TaRhZn (#129), compare: mixture by BEEF-vdW against the same mixture relaxed again => BEEF-vdW decomposition energy ΔEd (compound minus competing-phase mixture) -22 meV per atom
MnFe2Pd (#123), compare: mixture by BEEF-vdW against the same mixture relaxed again => BEEF-vdW decomposition energy ΔEd (compound minus competing-phase mixture) 173 meV per atom
Mo3CoP4 (P63/mmc), compare: mixture by BEEF-vdW against the same mixture relaxed again => BEEF-vdW decomposition energy ΔEd (compound minus competing-phase mixture) 1 meV per atom
Fe2AsSe3 (Pm), compare: mixture by BEEF-vdW against the same mixture relaxed again => BEEF-vdW decomposition energy ΔEd (compound minus competing-phase mixture) 30 meV per atom
Ni2TeS (C2/m), compare: mixture by BEEF-vdW against the same mixture relaxed again => BEEF-vdW decomposition energy ΔEd (compound minus competing-phase mixture) -10 meV per atom
AgHf2Se4 (#10), compare: mixture by BEEF-vdW against the same mixture relaxed again => BEEF-vdW decomposition energy ΔEd (compound minus competing-phase mixture) 120 meV per atom
Zr5O3 (C2), compare: mixture by BEEF-vdW against the same mixture relaxed again => BEEF-vdW decomposition energy ΔEd (compound minus competing-phase mixture) 27 meV per atom
Ca5Cu4S7 (#194), compare: mixture by BEEF-vdW against the same mixture relaxed again => BEEF-vdW decomposition energy ΔEd (compound minus competing-phase mixture) 30 meV per atom
MoO (I4132), compare: mixture by BEEF-vdW against the same mixture relaxed again => BEEF-vdW decomposition energy ΔEd (compound minus competing-phase mixture) 71 meV per atom
Ti2TaN2 (C2/m), compare: mixture by BEEF-vdW against the same mixture relaxed again => BEEF-vdW decomposition energy ΔEd (compound minus competing-phase mixture) 7 meV per atom
ordered Ba0.2Ca0.8Te (#166), compare: mixture by BEEF-vdW against the same mixture relaxed again => BEEF-vdW decomposition energy ΔEd (compound minus competing-phase mixture) 17 meV per atom
Ni4AlPSe4 (#164), compare: mixture by BEEF-vdW against the same mixture relaxed again => BEEF-vdW decomposition energy ΔEd (compound minus competing-phase mixture) 56 meV per atom
CoZnB (Cmcm), compare: mixture by BEEF-vdW against the same mixture relaxed again => BEEF-vdW decomposition energy ΔEd (compound minus competing-phase mixture) 87 meV per atom
Y2TiN2 (#139), compare: mixture by BEEF-vdW against the same mixture relaxed again => BEEF-vdW decomposition energy ΔEd (compound minus competing-phase mixture) 61 meV per atom
Sr7Sc6ZrO18 (#148), compare: mixture by BEEF-vdW against the same mixture relaxed again => BEEF-vdW decomposition energy ΔEd (compound minus competing-phase mixture) 43 meV per atom
Sc12Co7B16 (#191), compare: mixture by BEEF-vdW against the same mixture relaxed again => BEEF-vdW decomposition energy ΔEd (compound minus competing-phase mixture) 96 meV per atom
Nb7Ge (#210), compare: mixture by BEEF-vdW against the same mixture relaxed again => BEEF-vdW decomposition energy ΔEd (compound minus competing-phase mixture) 0.0 meV per atom
LaTa5N4 (#12), compare: mixture by BEEF-vdW against the same mixture relaxed again => BEEF-vdW decomposition energy ΔEd (compound minus competing-phase mixture) 57 meV per atom
Cr5B4 (P-4m2), compare: mixture by BEEF-vdW against the same mixture relaxed again => BEEF-vdW decomposition energy ΔEd (compound minus competing-phase mixture) 30 meV per atom
Hf2B (C2/m), compare: mixture by BEEF-vdW against the same mixture relaxed again => BEEF-vdW decomposition energy ΔEd (compound minus competing-phase mixture) 33 meV per atom